Simulation summary

Ba<sub>7</sub>PdAu<sub>4</sub> in Cm, monoclinic
functional: r2SCAN meta-GGA
resistivity–mean free path product along the worst axis: 53.2 ×10⁻¹⁶ Ω m²

rhombohedral Li3Ce3US8 in R-3m, rhombohedral
functional: r2SCAN meta-GGA
nearest-neighbour U–S distance: 2.71 Å
nearest-neighbour Li–S distance: 2.80 Å
nearest-neighbour Ce–S distance: 2.84 Å

SrGdAgSe<sub>2</sub>S in Cmcm, orthorhombic
functional: r²SCAN+rVV10
effective electron mass in the a direction: 0.59 m₀
electron effective mass along [010]: 0.85 m₀
electron effective mass along the c axis: 1.3 m₀

C<sub>20</sub>H<sub>15</sub>Br<sub>2</sub>NO in P-1, triclinic
functional: r²SCAN+rVV10
electron density-of-states effective mass: 5.0 m₀
N<sub>C</sub> (300 K): 2.8e+20 cm^-3
ΔE to next CB: 0.00 eV
effective mass of holes: 19 m₀
effective hole mass for density of states calculations: 7.9 m₀
effective density of states in the valence band at 300 K: 5.6e+20 cm^-3

chalcopyrite MgSnSb<sub>2</sub>
functional: r²SCAN+rVV10
n(Sn 5s) per atom summed over filled states: 1.4
Sn 5s-band center vs. VBM (occupied states): -7.79 eV
n(Sn 5p) per atom summed over filled states: 2.4
n(Sb 5s) per atom summed over filled states: 1.7
Sb 5s-band center vs. VBM (occupied states): -9.01 eV
n(Sb 5p) per atom summed over filled states: 4.0

ZrNiIrIn in F-43m
functional: HSE06 hybrid DFT
theoretical band gap E<sub>g</sub>: 0.70 eV

Ag<sub>2</sub>AsS<sub>2</sub> in C2/m, monoclinic
functional: r2SCAN meta-GGA
DOS at E<sub>F</sub>: 0.13 per eV per atom

perovskite CaRhO<sub>3</sub> in Pnma, orthorhombic
functional: r2SCAN meta-GGA
formation energy: -1.89 eV per atom

HfTa<sub>4</sub>Mo<sub>5</sub> in P4/mmm, tetragonal
functional: r2SCAN meta-GGA
compression modulus: 219 GPa

Ag2FeSnS4 in I-42m
functional: r2SCAN meta-GGA
electron density-of-states effective mass: 1.2 m₀
N<sub>C</sub> (300 K): 3.3e+19 cm^-3
splitting between the lowest CB and the next like-spin CB: 0.14 eV
effective mass of holes: 3.4 m₀
effective hole mass for density of states calculations: 6.2 m₀
effective density of states in the valence band at 300 K: 3.9e+20 cm^-3

Cu<sub>2</sub>Au in Pnma, orthorhombic
functional: r2SCAN meta-GGA
theoretical electronic band gap E<sub>g</sub> with SOC included: 0.00 eV

NaPd<sub>2</sub>S<sub>3</sub> in P-3m1, trigonal
functional: r2SCAN meta-GGA
absolute value of the nuclear quadrupole coupling constant of sulfur: 7.90 MHz
highest-frequency S NQR line: 4.22 MHz

Ba2RhPd3Sn4 in P-4m2
functional: r2SCAN meta-GGA
formation energy: -0.72 eV per atom

Ce<sub>4</sub>O<sub>4</sub>S<sub>3</sub> in Pbam, orthorhombic
functional: r2SCAN meta-GGA
optical reflectivity R at 450 nm: 29 %
optical reflectivity R at 550 nm: 29 %
optical reflectivity R at 633 nm: 28 %
optical reflectivity R at 650 nm: 27 %

ordered Cd<sub>0.5</sub>Zn<sub>0.5</sub>O in P-4m2, tetragonal
functional: r2SCAN meta-GGA
⟨V<sub>Bader</sub>⟩(Cd): 16.8 Å^3
⟨V<sub>Bader</sub>⟩(Zn): 11.0 Å^3
⟨V<sub>Bader</sub>⟩(O): 13.8 Å^3

Sr<sub>2</sub>MgN<sub>2</sub> in Ibam, orthorhombic
functional: r2SCAN meta-GGA
m*<sub>h</sub>,b: 0.49 m₀
c-axis hole mass m<sub>h</sub>,c: 0.71 m₀
hole effective mass along [100]: 1.8 m₀